Relaxed structures from a DFT study of F on C's site at the C core of the Frank partial of vacancy type in SiC (P63mc)

They can include metastable forms and reference structures, such as a clean host or a free molecule. Learned potentials proposed many of the starting structures, and made any amorphous part.

The defect in the dipole's cell (C359FSi360, charge +1), relaxed in r2SCAN:
720
Lattice="15.9459 -19.0004 0.0069 16.0182 19.0004 0.1043 0 0 12.3107" pbc="T T T"
C 15.937 -9.073 0.034
C 14.197 -6.491 0.037
Si 21.265 -10.87 0.053
C 21.254 -8.986 0.057
Si 19.474 -8.427 0.053
Si 24.801 -8.031 0.066
C 19.481 -6.541 0.068
Si 15.983 -5.93 0.058
Si 21.237 -5.859 0.074
C 16.029 -4.06 0.085
C 21.253 -3.995 0.09
Si 17.794 -3.437 0.097
Si 12.552 -3.342 0.063
C 17.87 -1.564 0.133
C 12.682 -1.513 0.116
Si 10.974 -0.874 0.12
Si 16.131 -0.936 0.132
Si 21.357 -0.914 0.143
C 8.981 2.907 0.119
C 14.288 3.409 0.134
C 19.489 3.418 0.143
Si 10.736 3.766 0.127
Si 21.247 3.982 0.14
Si 16.03 4.054 0.132
C 10.69 5.618 0.102
Si 7.122 5.766 0.069
C 21.274 5.842 0.105
C 16.008 5.927 0.112
Si 12.461 6.383 0.105
Si 17.769 6.565 0.109
C 7.129 7.668 0.067
C 12.47 8.259 0.09
C 17.768 8.457 0.091
Si 10.663 8.692 0.082
Si 15.992 9.076 0.089
C 10.666 10.571 0.067
C 11.02 0.915 0.186
C 16.119 0.928 0.165
Si 9.209 1.066 0.196
Si 14.385 1.549 0.164
Si 19.536 1.548 0.205
C 21.272 0.915 0.292
C 8.03 -3.456 1.421
C 25.263 0.458 1.352
C 16.791 -16.752 1.504
C 18.621 -14.194 1.548
C 13.235 -14.041 1.517
Si 15.032 -13.489 1.533
C 9.732 -11.109 1.523
Si 13.287 -10.828 1.543
C 7.947 -8.409 1.506
Si 11.517 -8.159 1.535
C 11.521 -6.273 1.541
C 6.163 -5.719 1.497
Si 7.986 -5.331 1.482
C 2.634 -2.908 1.484
Si 4.463 -2.331 1.479
Si 24.228 -1.103 1.541
C 4.473 -0.363 1.535
Si 0.793 0.324 1.463
Si 27.189 0.529 1.492
Si 2.67 2.884 1.513
Si 20.402 -13.493 1.564
C 15.043 -11.571 1.554
C 20.401 -11.571 1.582
Si 18.606 -10.987 1.574
C 18.598 -9.089 1.586
C 13.268 -8.934 1.554
C 23.926 -8.737 1.604
Si 16.829 -8.454 1.578
Si 22.119 -8.295 1.6
C 16.844 -6.565 1.596
C 22.119 -6.43 1.61
Si 18.61 -5.933 1.609
Si 13.341 -5.837 1.575
Si 23.867 -5.705 1.602
C 18.645 -4.061 1.631
C 13.395 -3.985 1.606
C 23.845 -3.886 1.599
Si 15.181 -3.42 1.626
Si 20.396 -3.402 1.636
Si 9.848 -3.077 1.564
Si 25.499 -2.973 1.596
C 29.114 -2.933 1.578
C 30.898 -0.307 1.562
C 6.327 2.373 1.591
C 27.368 2.517 1.577
Si 29.189 3.024 1.596
Si 8.032 3.344 1.641
Si 23.877 3.793 1.58
C 8.025 5.24 1.625
C 23.933 5.639 1.593
C 13.367 5.839 1.647
Si 25.754 5.993 1.61
Si 9.777 6.113 1.636
Si 15.124 6.534 1.647
Si 20.413 6.497 1.643
C 9.798 7.991 1.623
Si 7.983 8.389 1.607
C 15.123 8.42 1.631
C 20.416 8.378 1.626
Si 23.994 8.703 1.613
Si 13.33 8.944 1.626
Si 18.653 9.064 1.63
C 13.321 10.843 1.61
C 18.638 10.96 1.619
Si 11.513 11.304 1.604
Si 22.197 11.376 1.615
Si 16.857 11.627 1.612
C 11.499 13.218 1.593
C 16.841 13.551 1.6
Si 13.22 14.09 1.589
Si 18.635 14.16 1.597
Si 14.976 16.754 1.573
C 15.265 -1.554 1.664
C 20.488 -1.543 1.675
C 10.015 -1.239 1.694
Si 13.536 -0.921 1.669
Si 18.729 -0.938 1.677
C 8.825 -0.251 1.74
C 13.539 0.922 1.702
C 18.691 0.926 1.732
Si 11.797 1.499 1.719
Si 16.955 1.56 1.703
C 11.667 3.316 1.672
C 16.892 3.435 1.674
C 22.091 3.354 1.684
Si 13.405 3.989 1.668
Si 18.639 4.05 1.677
C 18.638 5.925 1.652
Si 22.167 1.51 1.87
Si 6.121 0.482 2.046
C 7.562 -0.691 2.172
Si 24.481 1.27 2.837
Si 7.228 -2.592 2.881
C 14.043 -16.694 3.028
Si 15.873 -16.097 3.046
C 8.845 -5.995 3.034
Si 5.321 -4.967 3.031
C 5.373 -2.989 3.009
C 1.666 -0.327 3.018
Si 3.466 0.304 3.04
C 15.915 -14.172 3.071
Si 17.711 -13.548 3.089
Si 12.384 -13.304 3.059
C 17.718 -11.63 3.108
C 12.386 -11.39 3.079
Si 15.942 -10.968 3.098
Si 21.26 -10.867 3.132
Si 10.64 -10.582 3.065
C 15.936 -9.073 3.111
C 21.251 -8.984 3.135
C 10.607 -8.692 3.071
Si 14.179 -8.369 3.099
Si 19.471 -8.426 3.13
Si 24.8 -8.031 3.144
Si 8.854 -7.886 3.05
C 14.196 -6.49 3.115
C 19.48 -6.54 3.146
C 24.802 -6.163 3.141
Si 15.982 -5.929 3.135
Si 10.67 -5.599 3.087
Si 26.524 -5.263 3.139
C 10.716 -3.733 3.119
Si 22.992 -3.313 3.136
C 26.495 -3.335 3.133
Si 28.161 -2.333 3.112
C 23.155 -1.417 3.111
C 28.063 -0.272 3.056
Si 29.96 0.354 3.098
C 3.567 2.253 3.066
Si 5.357 3.019 3.111
C 24.698 3.088 3.099
Si 26.545 3.319 3.124
C 5.361 4.936 3.115
C 26.603 5.24 3.147
Si 23.074 6.318 3.143
C 7.125 7.675 3.146
C 10.665 10.569 3.144
Si 14.175 11.552 3.146
C 14.147 13.492 3.132
C 19.534 13.503 3.138
Si 15.926 14.183 3.133
C 15.899 16.112 3.119
Si 17.714 16.744 3.12
Si 21.236 -5.86 3.151
C 16.028 -4.058 3.162
C 21.253 -3.995 3.168
Si 12.555 -3.35 3.152
Si 17.793 -3.436 3.174
C 17.867 -1.564 3.208
C 12.689 -1.521 3.218
Si 10.983 -0.899 3.247
Si 16.126 -0.937 3.207
Si 21.357 -0.914 3.22
C 16.112 0.928 3.236
Si 14.375 1.547 3.233
C 8.953 2.856 3.19
C 14.288 3.406 3.207
C 19.491 3.417 3.22
Si 10.726 3.751 3.201
Si 21.248 3.982 3.218
Si 16.029 4.053 3.208
C 10.681 5.606 3.179
Si 7.111 5.778 3.151
C 21.275 5.843 3.183
C 16.007 5.926 3.189
Si 12.456 6.377 3.182
Si 17.769 6.564 3.188
C 23.076 8.191 3.152
C 12.467 8.255 3.167
C 17.766 8.455 3.171
Si 10.661 8.69 3.16
Si 21.319 8.938 3.163
Si 15.991 9.074 3.167
C 21.302 10.827 3.156
C 15.974 10.978 3.152
Si 19.539 11.574 3.151
C 10.979 0.893 3.269
Si 19.538 1.548 3.281
C 21.274 0.914 3.369
Si 9.168 1.016 3.401
Si 6.063 0.455 4.433
C 25.262 0.458 4.431
Si 7.978 -5.255 4.544
C 8.012 -3.34 4.475
C 16.771 -16.751 4.591
C 18.61 -14.186 4.633
C 13.235 -14.041 4.596
Si 15.033 -13.489 4.613
C 15.044 -11.571 4.633
C 9.732 -11.107 4.601
Si 13.288 -10.828 4.622
C 13.269 -8.935 4.633
C 7.945 -8.406 4.587
Si 11.519 -8.159 4.617
C 11.526 -6.277 4.627
C 6.171 -5.688 4.571
C 2.622 -2.905 4.552
Si 4.439 -2.292 4.551
Si 24.228 -1.103 4.618
C 4.342 -0.345 4.58
Si 0.753 0.325 4.564
Si 27.189 0.528 4.572
Si 2.642 2.894 4.608
Si 20.387 -13.473 4.662
C 20.395 -11.559 4.669
Si 18.601 -10.982 4.655
C 18.595 -9.086 4.664
C 23.926 -8.735 4.682
Si 16.827 -8.452 4.656
Si 22.118 -8.295 4.678
C 16.842 -6.564 4.673
C 22.118 -6.429 4.688
Si 18.609 -5.932 4.686
Si 13.344 -5.839 4.657
Si 23.867 -5.705 4.68
C 18.645 -4.061 4.709
C 13.4 -3.988 4.69
C 23.845 -3.886 4.677
Si 15.184 -3.42 4.706
Si 20.396 -3.402 4.713
Si 9.828 -3.03 4.658
Si 25.499 -2.973 4.674
C 29.109 -2.935 4.658
C 15.274 -1.555 4.745
C 30.877 -0.308 4.651
C 6.277 2.416 4.657
C 27.368 2.516 4.655
Si 29.189 3.023 4.676
Si 8.009 3.336 4.721
C 11.668 3.314 4.739
C 16.893 3.435 4.748
Si 23.878 3.793 4.658
Si 13.406 3.987 4.741
C 8.021 5.236 4.696
C 23.933 5.639 4.671
C 13.367 5.838 4.723
C 18.639 5.925 4.729
Si 25.755 5.994 4.688
Si 9.774 6.11 4.713
Si 15.124 6.534 4.724
Si 20.413 6.498 4.72
C 9.796 7.99 4.699
Si 7.982 8.392 4.685
C 15.122 8.42 4.708
C 20.415 8.38 4.704
Si 23.993 8.706 4.693
Si 13.329 8.943 4.703
Si 18.654 9.07 4.705
C 13.32 10.842 4.687
C 18.642 10.971 4.692
Si 11.512 11.304 4.681
Si 22.203 11.397 4.689
Si 16.858 11.629 4.688
C 11.497 13.217 4.672
C 16.842 13.552 4.673
Si 13.218 14.088 4.667
Si 18.637 14.169 4.673
Si 14.967 16.752 4.656
C 20.488 -1.543 4.751
C 9.94 -1.189 4.808
Si 13.549 -0.922 4.755
Si 18.729 -0.938 4.753
C 13.54 0.922 4.771
C 18.692 0.926 4.806
Si 11.796 1.498 4.803
Si 16.956 1.559 4.774
C 22.092 3.354 4.762
Si 18.64 4.05 4.753
Si 22.167 1.51 4.948
C 8.727 -0.071 5
C 7.254 -0.536 5.513
Si 7.167 -2.496 5.941
Si 24.481 1.27 5.916
C 14.04 -16.694 6.113
Si 15.869 -16.097 6.135
Si 12.383 -13.303 6.137
Si 10.638 -10.579 6.143
C 10.603 -8.686 6.15
Si 8.85 -7.866 6.122
C 8.838 -5.962 6.098
Si 5.315 -4.955 6.102
C 5.346 -3 6.071
C 1.675 -0.323 6.106
C 28.061 -0.272 6.14
Si 3.487 0.318 6.115
C 3.563 2.257 6.147
C 15.913 -14.172 6.154
Si 17.708 -13.548 6.175
C 17.717 -11.63 6.19
C 12.385 -11.389 6.156
Si 15.941 -10.967 6.178
Si 21.26 -10.864 6.214
C 15.936 -9.072 6.19
C 21.251 -8.982 6.215
Si 14.18 -8.369 6.178
Si 19.471 -8.425 6.209
Si 24.8 -8.031 6.222
C 14.197 -6.49 6.196
C 19.48 -6.539 6.223
C 24.802 -6.162 6.219
Si 15.983 -5.929 6.215
Si 21.236 -5.859 6.229
Si 10.666 -5.582 6.162
Si 26.523 -5.263 6.217
C 16.03 -4.059 6.242
C 21.253 -3.995 6.245
C 10.714 -3.714 6.194
Si 12.553 -3.341 6.23
Si 22.992 -3.313 6.214
C 26.495 -3.334 6.212
Si 28.16 -2.333 6.192
C 23.155 -1.417 6.188
Si 29.957 0.354 6.188
Si 5.362 2.99 6.184
C 24.698 3.088 6.177
Si 26.545 3.319 6.202
C 5.361 4.926 6.198
C 26.603 5.241 6.224
Si 7.108 5.777 6.227
Si 23.073 6.318 6.221
C 7.124 7.675 6.221
C 23.075 8.192 6.229
C 12.468 8.256 6.245
C 17.767 8.459 6.246
Si 10.661 8.691 6.236
Si 21.32 8.944 6.238
Si 15.992 9.076 6.244
C 10.665 10.57 6.221
C 21.304 10.837 6.229
C 15.975 10.98 6.229
Si 14.176 11.553 6.223
Si 19.539 11.579 6.227
C 14.149 13.494 6.208
C 19.532 13.503 6.212
Si 15.929 14.185 6.209
C 15.901 16.114 6.197
Si 17.719 16.749 6.2
Si 17.795 -3.437 6.253
C 17.871 -1.565 6.287
C 12.691 -1.514 6.293
Si 10.984 -0.872 6.322
Si 16.133 -0.937 6.286
Si 21.357 -0.914 6.297
C 16.121 0.928 6.307
Si 14.388 1.549 6.302
C 8.979 2.872 6.255
C 14.292 3.408 6.28
C 19.49 3.417 6.297
Si 10.732 3.753 6.273
Si 21.247 3.982 6.296
Si 16.032 4.055 6.283
C 10.687 5.61 6.253
C 21.274 5.842 6.26
C 16.009 5.927 6.265
Si 12.459 6.38 6.258
Si 17.77 6.566 6.263
C 11.027 0.918 6.368
C 21.272 0.914 6.446
Si 19.536 1.548 6.358
Si 9.206 1.023 6.458
Si 6.322 0.27 7.386
C 8.002 -3.314 7.54
C 25.262 0.458 7.51
C 6.17 -5.683 7.643
Si 7.973 -5.233 7.612
C 2.635 -2.903 7.629
Si 4.459 -2.307 7.61
C 4.491 -0.35 7.573
C 16.783 -16.751 7.677
C 18.616 -14.191 7.717
C 13.234 -14.04 7.675
Si 15.031 -13.488 7.694
Si 20.397 -13.486 7.742
C 15.042 -11.57 7.712
C 9.731 -11.107 7.678
Si 18.604 -10.984 7.735
Si 13.286 -10.826 7.7
C 18.597 -9.088 7.743
C 13.267 -8.933 7.711
Si 16.829 -8.453 7.734
C 7.945 -8.4 7.658
Si 11.516 -8.154 7.693
C 11.521 -6.269 7.703
Si 13.341 -5.835 7.734
Si 9.822 -3.01 7.727
C 29.114 -2.933 7.736
Si 24.228 -1.103 7.696
C 30.895 -0.307 7.738
Si 0.789 0.325 7.653
Si 27.187 0.528 7.653
C 6.347 2.321 7.668
C 27.367 2.517 7.735
Si 2.66 2.885 7.691
Si 23.877 3.793 7.735
C 23.933 5.639 7.748
C 11.499 13.219 7.749
Si 13.22 14.09 7.745
Si 18.642 14.169 7.749
Si 14.976 16.755 7.737
C 20.398 -11.566 7.751
C 23.926 -8.736 7.76
Si 22.119 -8.294 7.757
C 16.844 -6.565 7.751
C 22.119 -6.429 7.766
Si 18.61 -5.933 7.764
Si 23.867 -5.704 7.758
C 18.646 -4.061 7.787
C 13.396 -3.985 7.769
C 23.845 -3.885 7.755
Si 15.183 -3.42 7.785
Si 20.397 -3.402 7.791
Si 25.499 -2.973 7.753
C 15.278 -1.556 7.822
C 20.49 -1.543 7.829
Si 13.554 -0.917 7.831
Si 18.731 -0.938 7.831
C 13.583 0.925 7.846
Si 29.188 3.024 7.757
Si 8.042 3.345 7.77
C 11.688 3.33 7.812
C 16.891 3.436 7.827
C 22.091 3.354 7.839
Si 13.418 3.997 7.816
Si 18.639 4.05 7.831
C 8.026 5.245 7.765
C 13.375 5.846 7.799
C 18.639 5.925 7.806
Si 25.754 5.995 7.765
Si 9.78 6.114 7.786
Si 15.128 6.538 7.8
Si 20.413 6.499 7.796
C 9.798 7.993 7.776
Si 7.983 8.39 7.762
C 15.124 8.423 7.785
C 20.415 8.381 7.778
Si 23.993 8.709 7.767
Si 13.332 8.946 7.78
Si 18.654 9.07 7.781
C 13.321 10.844 7.764
C 18.642 10.97 7.767
Si 11.513 11.305 7.759
Si 22.204 11.401 7.764
Si 16.859 11.631 7.764
C 16.845 13.554 7.75
C 9.967 -1.174 7.88
C 18.691 0.926 7.884
Si 11.858 1.517 7.866
Si 16.955 1.56 7.853
Si 22.165 1.51 8.026
C 8.786 -0.066 8.098
C 7.341 -0.559 8.677
Si 7.18 -2.525 9.037
Si 24.479 1.271 8.994
C 5.358 -3.015 9.145
C 14.045 -16.693 9.191
Si 15.876 -16.097 9.213
C 15.915 -14.172 9.232
Si 12.382 -13.302 9.215
C 12.384 -11.389 9.234
Si 10.638 -10.58 9.22
C 10.602 -8.688 9.225
Si 8.85 -7.871 9.194
C 8.836 -5.97 9.165
Si 10.661 -5.576 9.238
Si 5.317 -4.966 9.178
C 1.769 -0.325 9.18
C 28.065 -0.271 9.217
Si 3.654 0.302 9.184
C 3.616 2.237 9.22
Si 5.423 2.924 9.23
Si 17.712 -13.551 9.252
C 17.717 -11.632 9.268
Si 15.942 -10.968 9.255
Si 21.264 -10.868 9.291
C 15.936 -9.073 9.267
C 21.253 -8.984 9.293
Si 14.18 -8.369 9.255
Si 19.473 -8.426 9.287
Si 24.801 -8.031 9.299
C 14.198 -6.491 9.271
C 19.481 -6.54 9.302
C 24.803 -6.162 9.297
Si 15.984 -5.93 9.291
Si 21.237 -5.859 9.307
Si 26.525 -5.262 9.295
C 16.031 -4.06 9.319
C 21.253 -3.995 9.323
C 10.697 -3.703 9.273
Si 17.796 -3.437 9.33
Si 12.546 -3.337 9.308
Si 22.992 -3.313 9.292
C 26.497 -3.333 9.289
Si 28.163 -2.331 9.27
C 23.155 -1.417 9.266
Si 29.966 0.355 9.265
C 9.02 2.931 9.312
C 24.697 3.088 9.255
Si 26.543 3.319 9.28
Si 10.757 3.779 9.344
C 5.39 4.886 9.262
C 26.601 5.241 9.302
C 10.7 5.627 9.329
Si 7.12 5.771 9.3
C 21.274 5.842 9.337
C 16.009 5.928 9.344
Si 23.073 6.318 9.297
Si 12.466 6.387 9.335
Si 17.77 6.565 9.341
C 7.127 7.671 9.299
C 23.075 8.192 9.303
C 12.472 8.262 9.322
C 17.767 8.456 9.321
Si 10.664 8.693 9.313
Si 21.319 8.941 9.312
Si 15.993 9.077 9.321
C 10.666 10.571 9.299
C 21.303 10.831 9.302
C 15.976 10.98 9.306
Si 14.177 11.555 9.3
Si 19.538 11.574 9.304
C 14.152 13.497 9.286
C 19.533 13.498 9.29
Si 15.934 14.189 9.286
C 15.918 16.12 9.275
Si 17.748 16.751 9.28
C 17.873 -1.565 9.365
C 12.693 -1.512 9.372
Si 10.988 -0.859 9.391
Si 16.136 -0.936 9.364
Si 21.357 -0.914 9.376
C 11.112 0.93 9.417
C 16.124 0.928 9.392
Si 19.535 1.548 9.437
Si 14.393 1.551 9.389
C 14.29 3.411 9.363
C 19.488 3.417 9.375
Si 21.247 3.982 9.373
Si 16.031 4.055 9.364
C 21.271 0.915 9.524
Si 9.332 1.124 9.465
Si 6.774 0.315 10.432
C 7.982 -3.378 10.639
C 25.262 0.459 10.586
C 16.801 -16.753 10.745
C 7.945 -8.407 10.734
C 6.16 -5.711 10.723
Si 7.973 -5.286 10.687
C 2.655 -2.904 10.711
Si 4.503 -2.328 10.701
C 4.676 -0.377 10.701
Si 0.826 0.323 10.714
Si 27.188 0.529 10.728
C 6.429 2.32 10.748
C 18.626 -14.199 10.787
C 13.234 -14.04 10.751
Si 15.031 -13.488 10.769
Si 20.412 -13.509 10.807
C 15.042 -11.57 10.788
C 20.404 -11.58 10.822
C 9.731 -11.109 10.755
Si 18.608 -10.99 10.809
Si 13.286 -10.827 10.777
C 18.599 -9.091 10.82
C 13.267 -8.934 10.787
C 23.927 -8.737 10.837
Si 16.831 -8.455 10.812
Si 22.12 -8.295 10.834
Si 11.517 -8.158 10.767
C 16.845 -6.566 10.829
C 22.119 -6.429 10.844
C 11.523 -6.274 10.773
Si 18.61 -5.933 10.842
Si 13.342 -5.838 10.808
Si 23.868 -5.704 10.836
C 13.399 -3.988 10.84
C 23.845 -3.886 10.832
Si 9.789 -2.996 10.801
Si 25.499 -2.972 10.83
C 29.119 -2.93 10.813
Si 24.228 -1.103 10.774
C 30.915 -0.305 10.805
C 27.367 2.517 10.811
Si 2.684 2.876 10.756
Si 29.188 3.025 10.832
Si 8.072 3.36 10.848
Si 23.876 3.793 10.813
C 8.042 5.251 10.847
C 23.932 5.639 10.826
Si 25.753 5.994 10.843
Si 7.985 8.388 10.839
Si 23.993 8.704 10.843
C 13.322 10.845 10.843
C 18.638 10.96 10.841
Si 11.514 11.305 10.837
Si 22.199 11.383 10.84
Si 16.859 11.629 10.842
C 11.5 13.219 10.827
C 16.845 13.554 10.827
Si 13.223 14.092 10.822
Si 18.643 14.164 10.827
Si 14.984 16.757 10.811
C 18.646 -4.061 10.865
Si 15.185 -3.42 10.859
Si 20.396 -3.402 10.869
C 15.281 -1.556 10.898
C 20.489 -1.543 10.908
C 9.876 -1.127 10.913
Si 13.559 -0.916 10.903
Si 18.73 -0.938 10.91
C 13.575 0.927 10.938
Si 16.955 1.56 10.936
C 11.676 3.33 10.904
C 16.891 3.436 10.907
C 22.09 3.354 10.917
Si 13.412 3.995 10.901
Si 18.639 4.05 10.91
C 13.373 5.845 10.88
C 18.638 5.925 10.884
Si 9.787 6.119 10.865
Si 15.128 6.537 10.88
Si 20.413 6.497 10.874
C 9.801 7.995 10.854
C 15.125 8.423 10.863
C 20.416 8.379 10.855
Si 13.333 8.947 10.859
Si 18.653 9.064 10.857
C 8.725 0.154 10.971
C 18.691 0.926 10.965
Si 11.844 1.516 10.959
Si 22.165 1.51 11.104
Si 24.479 1.271 12.071
C 8.841 -5.992 12.248
Si 7.131 -2.871 12.2
F 7.086 -1.253 12.212
C 1.775 -0.325 12.245
Si 3.669 0.303 12.243
C 14.047 -16.692 12.262
Si 15.879 -16.097 12.279
C 15.917 -14.172 12.304
Si 17.714 -13.552 12.321
Si 12.382 -13.303 12.292
C 17.718 -11.633 12.341
C 12.385 -11.39 12.311
Si 15.943 -10.969 12.331
Si 10.64 -10.583 12.297
C 10.605 -8.693 12.302
Si 14.18 -8.37 12.332
Si 8.853 -7.885 12.273
Si 10.664 -5.59 12.304
Si 5.272 -5.04 12.265
C 10.71 -3.716 12.324
C 5.304 -3.13 12.253
Si 28.163 -2.331 12.345
C 23.155 -1.417 12.344
C 28.066 -0.27 12.289
Si 29.968 0.355 12.331
C 3.625 2.236 12.288
Si 5.433 2.91 12.304
C 24.697 3.088 12.332
C 5.396 4.878 12.337
C 24.803 -6.162 12.374
Si 26.525 -5.262 12.372
Si 22.992 -3.313 12.37
C 26.497 -3.333 12.366
Si 26.544 3.319 12.357
C 26.602 5.241 12.379
Si 23.073 6.317 12.375
C 23.076 8.191 12.382
Si 21.319 8.936 12.392
C 21.299 10.824 12.384
C 15.976 10.979 12.384
Si 14.177 11.555 12.379
Si 19.523 11.553 12.383
C 14.153 13.496 12.364
C 19.5 13.46 12.372
Si 15.935 14.188 12.365
C 15.919 16.119 12.352
Si 17.75 16.751 12.351
